Computed values

Q: What does DFT (r2SCAN) give for Ce2AlCrO6 (Fm-3m)?
A: The shear modulus is 129 GPa and the Young's modulus is 321 GPa.

Q: What does r²SCAN+U give for Co2PdF6 (P-31m)?
A: The volume is 12.3 Å³ per atom.

Task: estimate the DFT (r2SCAN) result for Co2FeSe4 (C2/m).
Answer: largest atomic moment 3.17 μB, magnetisation 0.00 T and size of the spin polarisation at Fermi level 0.0 %

Q: What does DFT (r2SCAN) give for CsBaF3 (R-3)?
A: The density is 4.14 g/cm³, the energy above competing phases is 79 meV/atom and the cohesive energy is 4.65 eV/atom.